Relaxed structures from a DFT study of Mn substituting for Si at the Σ5 (310)[001] symmetric tilt grain boundary in fluorite NiSi2

They can include metastable forms and reference structures, such as a clean host or a free molecule. Learned potentials proposed many of the starting structures, and made any amorphous part.

A slab (1 Mn, 56 Ni and 111 Si atoms, net moment 4 μB), relaxed in r2SCAN with the first 26 atoms held:
168
Lattice="5.3861 8.5162 0 -5.3861 8.5162 0 0 0 37.64" pbc="T T F"
Ni -0.23 6.217 18.13
Ni -0.23 14.733 18.13
Si -4.056 10.479 18.212
Si 1.33 10.479 18.212
Si -1.439 10.577 18.234
Si 3.947 10.577 18.234
Si -1.525 4.531 19.101
Si -1.525 13.046 19.101
Si 1.354 4.805 19.171
Ni -2.628 8.946 19.198
Ni 2.758 8.946 19.198
Si 1.354 13.321 19.171
Ni -4.043 7.02 19.839
Si -1.496 6.996 19.829
Ni 1.343 7.019 19.839
Si 3.89 6.996 19.829
Si 0.082 2.97 19.974
Si 0.082 11.487 19.974
Ni -2.606 5.163 21.07
Ni 2.78 5.162 21.07
Si -3.947 8.991 21.174
Si 1.439 8.991 21.174
Si -1.452 9.127 21.224
Si 3.934 9.127 21.224
Ni 0.034 2.175 22.011
Ni 0.034 10.691 22.011
Si 2.46 4.129 6.556
Si 2.512 12.941 6.662
Si 1.468 10.86 7.285
Si 0.728 2.875 7.51
Si -0.956 11.894 7.61
Si -0.947 4.554 8.043
Ni -0.266 9.778 8.12
Si 0.766 13.517 8.089
Si 1.553 5.566 8.194
Ni -0.074 0.899 8.298
Mn 1.311 7.953 8.638
Si -3.941 7.859 8.869
Si -1.503 7.963 8.852
Si 3.789 7.854 8.964
Ni 2.522 12.041 9.011
Ni -2.853 12.178 9.038
Ni -0.22 6.136 9.66
Si 3.867 10.346 9.762
Si -4.157 10.426 9.796
Si 1.191 10.358 9.806
Si -1.515 10.478 9.801
Ni -0.027 14.793 9.809
Si -1.492 4.456 10.585
Si 1.18 4.528 10.629
Si 1.212 13.003 10.601
Si -1.458 13.084 10.581
Ni 2.513 8.738 10.783
Ni -2.797 8.812 10.763
Si 1.143 7.035 11.389
Si -1.457 7.058 11.377
Si 3.924 7.06 11.427
Ni -0.133 2.781 11.509
Si -4.142 7.097 11.469
Ni -0.128 11.326 11.514
Ni -2.806 5.379 12.317
Ni 2.549 5.387 12.334
Si 3.894 9.621 12.336
Si -4.176 9.628 12.369
Si -1.463 9.65 12.368
Si 1.191 9.619 12.375
Si -1.484 3.667 13.149
Si -1.495 12.197 13.136
Si 1.233 12.193 13.147
Si 1.225 3.666 13.153
Ni -0.171 7.903 13.168
Ni -0.145 16.441 13.18
Si -1.505 6.241 14.022
Si 1.214 6.258 14.006
Si 3.874 6.254 14.014
Ni 2.568 10.508 14.049
Si 1.219 14.765 14
Ni -2.816 10.506 14.058
Ni -0.13 4.536 14.808
Ni -0.135 13.061 14.797
Si -4.181 8.804 14.87
Si -1.48 8.791 14.876
Si 1.197 8.796 14.853
Si 3.914 8.805 14.879
Si -1.457 2.857 15.703
Si 1.21 2.864 15.706
Ni -2.869 7.13 15.727
Ni 2.523 7.143 15.729
Si -1.454 11.379 15.698
Si 1.205 11.384 15.7
Ni -0.097 1.153 16.55
Si -1.502 5.407 16.484
Si 1.185 5.411 16.518
Ni -0.099 9.666 16.538
Si -1.501 13.929 16.481
Si 1.179 13.921 16.52
Ni -2.829 12.26 17.335
Ni 2.553 12.255 17.335
Si -1.475 7.994 17.389
Si 3.911 7.996 17.391
Si -4.139 7.939 17.598
Si 1.249 7.941 17.6
Si -4.003 6.657 22.083
Si 1.383 6.657 22.082
Si -1.302 6.675 22.177
Si 4.084 6.674 22.176
Si -1.335 3.992 22.71
Si 1.429 3.997 22.71
Si -1.335 12.508 22.71
Si 1.429 12.513 22.71
Ni -2.645 8.307 23.074
Ni 2.741 8.307 23.074
Ni 0.05 5.703 23.705
Si -4.003 10.021 23.746
Si 1.384 10.021 23.745
Ni 0.05 14.219 23.704
Si -1.295 10.025 23.768
Si 4.091 10.025 23.769
Si -4.013 7.4 24.641
Si 1.373 7.4 24.641
Ni -2.651 11.719 24.561
Ni 2.735 11.72 24.561
Si -1.278 7.413 24.668
Si 4.108 7.413 24.668
Ni 0.054 0.623 25.443
Si 1.382 4.849 25.398
Si -1.289 4.852 25.393
Ni 0.055 9.139 25.442
Si -1.289 13.368 25.393
Si 1.383 13.366 25.398
Si -1.313 2.314 26.28
Si 1.408 2.314 26.28
Ni -2.649 6.516 26.29
Ni 2.737 6.516 26.29
Si -1.313 10.83 26.279
Si 1.408 10.831 26.28
Ni 0.044 3.988 27.087
Si -3.962 8.265 27.103
Si -1.328 8.265 27.104
Si 1.424 8.265 27.103
Si 4.057 8.265 27.104
Ni 0.045 12.505 27.087
Ni -2.642 9.941 27.924
Ni 2.744 9.941 27.924
Si -1.293 5.669 27.983
Si 1.383 5.668 27.983
Si -1.293 14.185 27.983
Si 1.383 14.185 27.983
Ni 0.045 7.409 28.638
Ni 0.045 15.926 28.638
Si -1.333 3.155 28.885
Si 1.426 3.152 28.878
Si -1.333 11.671 28.884
Si 1.426 11.669 28.878
Ni -2.649 4.889 29.619
Ni 2.737 4.889 29.619
Si -3.996 9.032 29.714
Si -1.295 9.034 29.721
Si 1.39 9.032 29.714
Si 4.091 9.034 29.721
Ni 0.049 2.181 30.316
Ni 0.049 10.697 30.316
Si -1.156 6.487 30.468
Si 1.248 6.485 30.469
Si -1.157 15.003 30.468
Si 1.247 15.001 30.469
Ni -2.648 7.996 31.139
Ni 2.738 7.997 31.14

A slab (1 Mn, 56 Ni and 111 Si atoms, net moment 0.9 μB), relaxed in r2SCAN with the first 26 atoms held:
168
Lattice="5.3861 8.5162 0 -5.3861 8.5162 0 0 0 37.64" pbc="T T F"
Ni -0.23 6.217 18.13
Ni -0.23 14.733 18.13
Si -4.056 10.479 18.212
Si 1.33 10.479 18.212
Si -1.439 10.577 18.234
Si 3.947 10.577 18.234
Si -1.525 4.531 19.101
Si -1.525 13.046 19.101
Si 1.354 4.805 19.171
Ni -2.628 8.946 19.198
Ni 2.758 8.946 19.198
Si 1.354 13.321 19.171
Ni -4.043 7.02 19.839
Si -1.496 6.996 19.829
Ni 1.343 7.019 19.839
Si 3.89 6.996 19.829
Si 0.082 2.97 19.974
Si 0.082 11.487 19.974
Ni -2.606 5.163 21.07
Ni 2.78 5.162 21.07
Si -3.947 8.991 21.174
Si 1.439 8.991 21.174
Si -1.452 9.127 21.224
Si 3.934 9.127 21.224
Ni 0.034 2.175 22.011
Ni 0.034 10.691 22.011
Si 2.386 12.696 6.405
Si 1.251 3.02 7.087
Si -1.312 2.78 7.311
Si 0.906 11.133 7.279
Si -1.477 11.214 7.486
Si 0.843 13.492 8.04
Ni -0.11 1.044 8.149
Si 1.212 5.232 8.073
Ni -0.15 9.41 8.236
Si 1.369 7.744 8.774
Si -4.031 7.903 8.842
Si -1.61 7.806 8.943
Si 3.82 7.88 8.852
Ni 2.526 12.053 8.926
Mn -0.106 3.553 9.136
Ni -2.842 12.076 9.076
Si 3.837 10.309 9.747
Ni -0.081 14.745 9.704
Ni -0.131 6.158 9.788
Si -4.13 10.311 9.79
Si -1.476 10.365 9.821
Si 1.214 10.371 9.772
Si -1.45 13.057 10.546
Si -1.583 4.543 10.589
Si 1.213 13.003 10.562
Si 1.286 4.54 10.703
Ni 2.538 8.73 10.736
Ni -2.82 8.765 10.797
Si -1.457 7.045 11.434
Si 1.18 7.037 11.433
Si 3.946 7.046 11.388
Si -4.206 7.062 11.425
Ni -0.108 11.312 11.484
Ni -0.161 2.759 11.557
Ni -2.852 5.381 12.319
Ni 2.598 5.403 12.355
Si -4.188 9.624 12.381
Si -1.463 9.645 12.369
Si 1.212 9.613 12.353
Si 3.887 9.611 12.354
Si -1.507 3.667 13.143
Si 1.234 3.666 13.149
Si -1.471 12.187 13.126
Si 1.225 12.177 13.149
Ni -0.147 7.915 13.176
Ni -0.157 16.422 13.171
Si -1.511 6.243 14.008
Si 1.226 6.253 14.019
Si 3.892 6.252 14.045
Si 1.204 14.762 14.01
Ni -2.805 10.51 14.056
Ni 2.556 10.494 14.056
Ni -0.136 4.539 14.797
Ni -0.13 13.041 14.807
Si -4.182 8.802 14.856
Si -1.47 8.798 14.883
Si 1.2 8.792 14.872
Si 3.911 8.796 14.879
Si -1.457 2.855 15.696
Si 1.209 2.867 15.703
Ni -2.865 7.132 15.717
Ni 2.524 7.136 15.741
Si -1.453 11.37 15.708
Si 1.208 11.371 15.708
Ni -0.096 1.149 16.54
Si -1.5 5.408 16.481
Si 1.18 5.406 16.521
Si -1.5 13.922 16.487
Si 1.184 13.92 16.521
Ni -0.1 9.659 16.553
Ni -2.832 12.257 17.336
Ni 2.558 12.256 17.334
Si -1.478 7.989 17.39
Si 3.913 7.997 17.395
Si -4.136 7.939 17.599
Si 1.25 7.939 17.604
Si -4.002 6.657 22.083
Si 1.384 6.657 22.082
Si -1.302 6.674 22.176
Si 4.084 6.674 22.176
Si -1.335 3.992 22.71
Si 1.429 3.997 22.71
Si -1.335 12.508 22.71
Si 1.43 12.513 22.71
Ni -2.645 8.307 23.073
Ni 2.742 8.307 23.073
Ni 0.05 5.703 23.704
Si -4.002 10.021 23.745
Si 1.384 10.021 23.745
Ni 0.05 14.219 23.704
Si -1.295 10.025 23.768
Si 4.091 10.024 23.768
Si -4.013 7.4 24.64
Si 1.374 7.399 24.64
Ni -2.651 11.72 24.56
Ni 2.735 11.719 24.56
Si -1.277 7.413 24.667
Si 4.109 7.413 24.668
Ni 0.055 0.623 25.442
Si 1.383 4.85 25.398
Si -1.289 4.852 25.392
Ni 0.055 9.139 25.442
Si -1.289 13.368 25.392
Si 1.383 13.366 25.397
Si -1.313 2.313 26.279
Si 1.409 2.314 26.28
Ni -2.648 6.516 26.289
Ni 2.738 6.516 26.289
Si -1.312 10.83 26.279
Si 1.409 10.83 26.28
Ni 0.045 3.988 27.086
Si -3.962 8.265 27.102
Si -1.328 8.265 27.103
Si 1.424 8.264 27.102
Si 4.058 8.265 27.103
Ni 0.045 12.504 27.086
Ni -2.642 9.94 27.924
Ni 2.744 9.94 27.924
Si -1.292 5.669 27.982
Si 1.384 5.668 27.982
Si -1.292 14.185 27.982
Si 1.384 14.184 27.982
Ni 0.045 7.409 28.637
Ni 0.046 15.925 28.637
Si -1.332 3.155 28.884
Si 1.427 3.152 28.878
Si -1.332 11.671 28.884
Si 1.427 11.668 28.878
Ni -2.648 4.889 29.618
Ni 2.738 4.889 29.618
Si -3.996 9.032 29.714
Si -1.295 9.033 29.72
Si 1.39 9.032 29.714
Si 4.091 9.033 29.72
Ni 0.05 2.18 30.315
Ni 0.05 10.697 30.315
Si -1.156 6.487 30.467
Si 1.248 6.485 30.468
Si -1.155 15.003 30.467
Si 1.248 15.001 30.468
Ni -2.648 7.996 31.139
Ni 2.738 7.995 31.139

A slab (56 Ni and 112 Si atoms), relaxed in r2SCAN with the first 26 atoms held:
168
Lattice="5.3861 8.5162 0 -5.3861 8.5162 0 0 0 37.64" pbc="T T F"
Ni -0.23 6.217 18.13
Ni -0.23 14.733 18.13
Si -4.056 10.479 18.212
Si 1.33 10.479 18.212
Si -1.439 10.577 18.234
Si 3.947 10.577 18.234
Si -1.525 4.531 19.101
Si -1.525 13.046 19.101
Si 1.354 4.805 19.171
Ni -2.628 8.946 19.198
Ni 2.758 8.946 19.198
Si 1.354 13.321 19.171
Ni -4.043 7.02 19.839
Si -1.496 6.996 19.829
Ni 1.343 7.019 19.839
Si 3.89 6.996 19.829
Si 0.082 2.97 19.974
Si 0.082 11.487 19.974
Ni -2.606 5.163 21.07
Ni 2.78 5.162 21.07
Si -3.947 8.991 21.174
Si 1.439 8.991 21.174
Si -1.452 9.127 21.224
Si 3.934 9.127 21.224
Ni 0.034 2.175 22.011
Ni 0.034 10.691 22.011
Si -2.845 4.514 6.61
Si 3.631 10.89 7.102
Si 1.485 2.754 7.243
Si 1.302 10.779 7.332
Si -1.222 11.358 7.497
Si 0.52 13.217 7.949
Ni -0.103 1.112 8.081
Si 1.094 5.241 8.121
Si -1.344 5.383 8.172
Ni -0.135 9.378 8.304
Si 1.368 7.671 8.714
Si -1.659 7.779 8.819
Si -4.099 7.93 8.849
Si 3.835 7.903 8.86
Ni 2.542 12.114 8.949
Ni -2.855 12.145 9.107
Si -4.176 10.415 9.735
Si 3.913 10.402 9.724
Ni -0.097 14.725 9.69
Si -1.471 10.448 9.82
Si 1.218 10.402 9.835
Ni -0.165 6.171 9.973
Si -1.521 4.455 10.634
Si 1.19 13.016 10.567
Si -1.452 13.065 10.603
Si 1.209 4.505 10.682
Ni -2.835 8.783 10.714
Ni 2.562 8.751 10.699
Si 3.934 7.042 11.383
Si -4.201 7.059 11.397
Ni -0.145 2.757 11.471
Si -1.505 7.094 11.505
Si 1.211 7.083 11.499
Ni -0.108 11.322 11.519
Ni -2.861 5.37 12.317
Si -1.474 9.636 12.338
Si 3.904 9.606 12.336
Ni 2.572 5.4 12.36
Si -4.183 9.615 12.352
Si 1.217 9.607 12.354
Si -1.495 3.661 13.133
Si 1.219 3.668 13.135
Si -1.479 12.198 13.142
Ni -0.155 7.941 13.215
Si 1.22 12.187 13.168
Ni -0.15 16.414 13.15
Si -1.513 6.248 14.007
Si 3.889 6.249 14.039
Si 1.214 6.262 14.027
Ni -2.819 10.509 14.029
Ni 2.575 10.494 14.036
Si 1.2 14.75 14.009
Ni -0.142 4.537 14.786
Si -4.183 8.799 14.845
Ni -0.141 13.043 14.824
Si -1.482 8.812 14.896
Si 1.207 8.806 14.884
Si 3.92 8.791 14.87
Si -1.456 2.854 15.699
Si 1.21 2.866 15.696
Ni -2.867 7.131 15.713
Ni 2.525 7.141 15.738
Si -1.466 11.367 15.701
Si 1.213 11.372 15.7
Ni -0.092 1.148 16.536
Si -1.501 5.406 16.479
Si 1.177 5.406 16.515
Si -1.504 13.925 16.492
Si 1.182 13.921 16.524
Ni -0.1 9.672 16.555
Ni -2.836 12.256 17.333
Ni 2.557 12.254 17.332
Si -1.477 7.992 17.389
Si 3.915 7.997 17.394
Si -4.137 7.938 17.599
Si 1.249 7.941 17.603
Si -4.004 6.656 22.082
Si 1.383 6.656 22.082
Si -1.303 6.675 22.176
Si 4.083 6.675 22.175
Si -1.336 3.991 22.709
Si 1.429 3.997 22.71
Si -1.336 12.508 22.711
Si 1.428 12.513 22.71
Ni -2.646 8.307 23.073
Ni 2.74 8.306 23.073
Ni 0.049 5.702 23.704
Si -4.004 10.021 23.745
Si 1.383 10.02 23.745
Ni 0.049 14.219 23.704
Si -1.297 10.025 23.768
Si 4.089 10.025 23.768
Si -4.015 7.4 24.64
Si 1.371 7.4 24.64
Ni -2.652 11.719 24.56
Ni 2.734 11.719 24.56
Si -1.279 7.413 24.667
Si 4.106 7.412 24.668
Ni 0.053 0.622 25.442
Si 1.381 4.849 25.398
Si -1.291 4.851 25.392
Ni 0.053 9.139 25.442
Si -1.291 13.368 25.392
Si 1.381 13.365 25.397
Si -1.315 2.313 26.279
Si 1.406 2.314 26.279
Ni -2.65 6.516 26.288
Ni 2.735 6.516 26.289
Si -1.315 10.829 26.279
Si 1.406 10.83 26.279
Ni 0.043 3.988 27.086
Si -3.964 8.264 27.102
Si -1.33 8.265 27.103
Si 1.422 8.264 27.102
Si 4.056 8.265 27.103
Ni 0.043 12.504 27.086
Ni -2.645 9.94 27.923
Ni 2.742 9.94 27.923
Si -1.295 5.669 27.982
Si 1.381 5.668 27.982
Si -1.295 14.184 27.982
Si 1.381 14.184 27.981
Ni 0.043 7.409 28.637
Ni 0.043 15.925 28.637
Si -1.335 3.154 28.884
Si 1.424 3.152 28.878
Si -1.335 11.671 28.883
Si 1.424 11.668 28.878
Ni -2.651 4.889 29.618
Ni 2.735 4.889 29.618
Si -3.999 9.032 29.714
Si -1.298 9.033 29.72
Si 1.388 9.032 29.714
Si 4.088 9.033 29.72
Ni 0.047 2.18 30.315
Ni 0.047 10.697 30.315
Si -1.158 6.487 30.467
Si 1.245 6.484 30.468
Si -1.158 15.003 30.467
Si 1.245 15.001 30.468
Ni -2.65 7.996 31.139
Ni 2.736 7.995 31.139

A slab (1 Mn, 56 Ni and 111 Si atoms, net moment 4.4 μB), relaxed in r2SCAN with the first 26 atoms held:
168
Lattice="5.3861 8.5162 0 -5.3861 8.5162 0 0 0 37.64" pbc="T T F"
Ni -0.23 6.217 18.13
Ni -0.23 14.733 18.13
Si -4.056 10.479 18.212
Si 1.33 10.479 18.212
Si -1.439 10.577 18.234
Si 3.947 10.577 18.234
Si -1.525 4.531 19.101
Si -1.525 13.046 19.101
Si 1.354 4.805 19.171
Ni -2.628 8.946 19.198
Ni 2.758 8.946 19.198
Si 1.354 13.321 19.171
Ni -4.043 7.02 19.839
Si -1.496 6.996 19.829
Ni 1.343 7.019 19.839
Si 3.89 6.996 19.829
Si 0.082 2.97 19.974
Si 0.082 11.487 19.974
Ni -2.606 5.163 21.07
Ni 2.78 5.162 21.07
Si -3.947 8.991 21.174
Si 1.439 8.991 21.174
Si -1.452 9.127 21.224
Si 3.934 9.127 21.224
Ni 0.034 2.175 22.011
Ni 0.034 10.691 22.011
Si 2.507 12.707 6.512
Mn 1.389 2.525 7.067
Si -1.473 11.172 7.331
Si 0.919 11.231 7.355
Si -1.014 3.053 7.563
Si -1.291 13.787 8.029
Si 0.69 4.808 8.137
Si 1.185 13.911 8.116
Ni -0.136 9.465 8.248
Ni -0.18 0.938 8.257
Si 3.764 7.733 8.739
Si -4.029 7.845 8.756
Si -1.587 7.843 8.925
Si 1.329 7.838 8.908
Ni 2.49 12.115 8.981
Ni -2.788 12.175 8.994
Si -4.174 10.429 9.743
Ni -0.124 6.2 9.772
Si -1.513 10.389 9.782
Si 1.235 10.366 9.784
Si 3.872 10.419 9.782
Ni -0.101 14.693 9.903
Si -1.478 4.501 10.543
Si 1.2 4.481 10.608
Si -1.459 13.005 10.62
Si 1.233 12.995 10.648
Ni -2.858 8.752 10.721
Ni 2.572 8.752 10.749
Si -1.468 7.045 11.425
Si 1.19 7.049 11.436
Ni -0.132 2.788 11.498
Si -4.179 7.065 11.504
Si 3.921 7.067 11.47
Ni -0.127 11.272 11.479
Ni -2.808 5.369 12.35
Ni 2.555 5.369 12.319
Si -4.191 9.609 12.347
Si -1.487 9.605 12.337
Si 3.92 9.619 12.345
Si 1.214 9.605 12.36
Si -1.473 3.667 13.14
Si 1.221 3.659 13.15
Si -1.484 12.171 13.131
Si 1.227 12.173 13.14
Ni -0.149 7.909 13.175
Ni -0.15 16.434 13.22
Si -1.496 6.236 14.027
Si 1.213 6.239 14.009
Si 3.879 6.241 14.019
Ni -2.819 10.49 14.034
Ni 2.574 10.497 14.038
Si 1.222 14.757 14.018
Ni -0.125 4.527 14.815
Ni -0.137 13.042 14.794
Si -4.18 8.8 14.878
Si -1.47 8.794 14.877
Si 1.203 8.797 14.861
Si 3.91 8.799 14.895
Si -1.456 2.852 15.697
Si 1.216 2.854 15.701
Ni -2.858 7.132 15.729
Ni 2.52 7.129 15.724
Si -1.46 11.365 15.697
Si 1.213 11.375 15.698
Si -1.497 5.405 16.485
Si 1.183 5.403 16.525
Ni -0.097 9.666 16.544
Si -1.498 13.919 16.481
Si 1.179 13.917 16.517
Ni -0.097 1.153 16.555
Ni -2.828 12.253 17.333
Ni 2.555 12.255 17.332
Si -1.473 7.994 17.391
Si 3.91 7.992 17.39
Si -4.135 7.939 17.599
Si 1.249 7.937 17.599
Si -4.003 6.657 22.082
Si 1.383 6.656 22.082
Si -1.303 6.675 22.176
Si 4.083 6.674 22.176
Si -1.336 3.991 22.71
Si 1.429 3.996 22.71
Si -1.336 12.507 22.71
Si 1.429 12.513 22.71
Ni -2.646 8.307 23.073
Ni 2.74 8.306 23.073
Ni 0.049 5.702 23.704
Si -4.003 10.02 23.745
Si 1.383 10.02 23.745
Ni 0.05 14.219 23.704
Si -1.296 10.025 23.768
Si 4.09 10.024 23.768
Si -4.014 7.399 24.64
Si 1.372 7.399 24.64
Ni -2.651 11.719 24.561
Ni 2.734 11.719 24.56
Si -1.279 7.412 24.668
Si 4.108 7.412 24.668
Ni 0.054 0.622 25.442
Si 1.382 4.849 25.397
Si -1.29 4.851 25.392
Ni 0.054 9.138 25.442
Si -1.29 13.367 25.392
Si 1.382 13.365 25.397
Si -1.314 2.313 26.279
Si 1.407 2.313 26.28
Ni -2.65 6.515 26.289
Ni 2.737 6.515 26.289
Si -1.314 10.829 26.279
Si 1.407 10.83 26.279
Ni 0.044 3.988 27.086
Si -3.963 8.264 27.103
Si -1.329 8.264 27.103
Si 1.423 8.264 27.102
Si 4.057 8.264 27.103
Ni 0.044 12.504 27.086
Ni -2.643 9.939 27.924
Ni 2.743 9.94 27.924
Si -1.293 5.668 27.982
Si 1.383 5.668 27.982
Si -1.293 14.184 27.982
Si 1.383 14.184 27.982
Ni 0.044 7.408 28.637
Ni 0.044 15.925 28.637
Si -1.334 3.154 28.884
Si 1.426 3.151 28.878
Si -1.334 11.67 28.884
Si 1.426 11.668 28.878
Ni -2.649 4.889 29.619
Ni 2.737 4.888 29.618
Si -3.997 9.031 29.714
Si -1.296 9.033 29.72
Si 1.389 9.031 29.714
Si 4.09 9.033 29.72
Ni 0.048 2.18 30.315
Ni 0.048 10.696 30.316
Si -1.156 6.486 30.467
Si 1.247 6.484 30.468
Si -1.157 15.002 30.467
Si 1.246 15 30.468
Ni -2.649 7.994 31.139
Ni 2.737 7.996 31.139

A slab (1 Mn, 56 Ni and 111 Si atoms, net moment 4.2 μB), relaxed in r2SCAN with the first 26 atoms held:
168
Lattice="5.3861 8.5162 0 -5.3861 8.5162 0 0 0 37.64" pbc="T T F"
Ni -0.23 6.217 18.13
Ni -0.23 14.733 18.13
Si -4.056 10.479 18.212
Si 1.33 10.479 18.212
Si -1.439 10.577 18.234
Si 3.947 10.577 18.234
Si -1.525 4.531 19.101
Si -1.525 13.046 19.101
Si 1.354 4.805 19.171
Ni -2.628 8.946 19.198
Ni 2.758 8.946 19.198
Si 1.354 13.321 19.171
Ni -4.043 7.02 19.839
Si -1.496 6.996 19.829
Ni 1.343 7.019 19.839
Si 3.89 6.996 19.829
Si 0.082 2.97 19.974
Si 0.082 11.487 19.974
Ni -2.606 5.163 21.07
Ni 2.78 5.162 21.07
Si -3.947 8.991 21.174
Si 1.439 8.991 21.174
Si -1.452 9.127 21.224
Si 3.934 9.127 21.224
Ni 0.034 2.175 22.011
Ni 0.034 10.691 22.011
Si 2.598 12.464 6.496
Si 2.542 4.473 6.668
Si 1.436 2.448 7.297
Si 0.775 11.458 7.527
Si -0.943 3.135 7.589
Si 0.719 4.92 8.048
Mn 1.618 14.154 7.983
Si -0.915 13.19 8.054
Ni -0.062 1.054 8.206
Ni -0.119 9.451 8.268
Si -1.627 7.837 8.904
Si 1.391 7.889 8.911
Si 3.825 7.919 8.869
Si -4.116 7.912 8.956
Ni -2.821 12.077 9.011
Ni 2.601 12.06 9.031
Ni -0.176 14.709 9.731
Ni -0.072 6.24 9.759
Si -4.136 10.42 9.848
Si -1.507 10.359 9.758
Si 1.241 10.393 9.78
Si 3.936 10.398 9.794
Si -1.472 4.539 10.572
Si 1.212 4.5 10.592
Si -1.465 12.992 10.591
Si 1.237 13.027 10.563
Ni -2.865 8.731 10.775
Ni 2.591 8.787 10.781
Si -1.455 7.041 11.412
Si 1.216 7.072 11.437
Si 3.931 7.051 11.421
Ni -0.109 2.801 11.52
Si -4.231 7.028 11.454
Ni -0.126 11.291 11.486
Ni -2.833 5.388 12.34
Ni 2.57 5.377 12.318
Si -1.475 9.616 12.334
Si -4.182 9.613 12.388
Si 1.217 9.627 12.368
Si 3.924 9.648 12.372
Si -1.489 3.68 13.132
Si -1.479 12.178 13.133
Si 1.225 12.184 13.131
Si 1.24 3.675 13.153
Ni -0.142 7.913 13.168
Ni -0.161 16.429 13.192
Si 1.219 6.245 14.003
Si 3.878 6.243 14.02
Si -1.507 6.25 14.019
Ni -2.805 10.501 14.045
Si 1.22 14.768 14.022
Ni 2.57 10.514 14.058
Ni -0.132 4.538 14.8
Ni -0.135 13.05 14.798
Si -4.178 8.797 14.87
Si -1.466 8.795 14.876
Si 1.207 8.803 14.861
Si 3.905 8.8 14.885
Si -1.454 2.861 15.701
Si 1.212 2.863 15.696
Ni -2.858 7.139 15.738
Ni 2.519 7.134 15.728
Si -1.452 11.371 15.702
Si 1.208 11.383 15.703
Ni -0.096 1.152 16.545
Si -1.499 5.409 16.483
Si 1.182 5.407 16.52
Ni -0.093 9.665 16.546
Si -1.502 13.924 16.481
Si 1.184 13.924 16.518
Ni -2.831 12.254 17.333
Ni 2.555 12.259 17.336
Si -1.472 7.997 17.394
Si 3.912 7.995 17.39
Si -4.135 7.941 17.603
Si 1.248 7.939 17.601
Si -4.003 6.657 22.082
Si 1.383 6.657 22.083
Si -1.302 6.674 22.176
Si 4.084 6.674 22.176
Si -1.336 3.991 22.71
Si 1.429 3.996 22.71
Si -1.335 12.507 22.71
Si 1.429 12.513 22.71
Ni -2.645 8.307 23.074
Ni 2.741 8.306 23.074
Ni 0.05 5.702 23.704
Si -4.003 10.021 23.746
Si 1.383 10.02 23.746
Ni 0.05 14.219 23.705
Si -1.296 10.024 23.769
Si 4.091 10.024 23.768
Si -4.013 7.399 24.641
Si 1.373 7.399 24.64
Ni -2.651 11.719 24.561
Ni 2.735 11.719 24.561
Si -1.278 7.413 24.668
Si 4.108 7.413 24.668
Ni 0.055 0.622 25.443
Si 1.382 4.849 25.398
Si -1.29 4.851 25.392
Ni 0.054 9.138 25.443
Si -1.289 13.367 25.393
Si 1.382 13.365 25.398
Si -1.313 2.313 26.279
Si 1.408 2.314 26.28
Ni -2.649 6.515 26.29
Ni 2.737 6.516 26.289
Si -1.313 10.829 26.28
Si 1.408 10.83 26.28
Ni 0.044 3.988 27.087
Si -3.962 8.264 27.103
Si -1.329 8.264 27.104
Si 1.424 8.264 27.103
Si 4.058 8.264 27.104
Ni 0.044 12.504 27.087
Ni -2.642 9.94 27.924
Ni 2.744 9.94 27.924
Si -1.293 5.668 27.983
Si 1.383 5.668 27.982
Si -1.293 14.184 27.983
Si 1.383 14.184 27.983
Ni 0.045 7.409 28.638
Ni 0.045 15.925 28.638
Si -1.333 3.154 28.884
Si 1.426 3.151 28.878
Si -1.333 11.67 28.885
Si 1.426 11.668 28.878
Ni -2.649 4.889 29.619
Ni 2.737 4.889 29.619
Si -3.996 9.031 29.715
Si -1.296 9.033 29.721
Si 1.39 9.032 29.714
Si 4.091 9.033 29.721
Ni 0.049 2.18 30.316
Ni 0.049 10.696 30.316
Si -1.156 6.486 30.468
Si 1.248 6.484 30.469
Si -1.157 15.003 30.468
Si 1.246 15 30.469
Ni -2.648 7.995 31.14
Ni 2.738 7.996 31.139
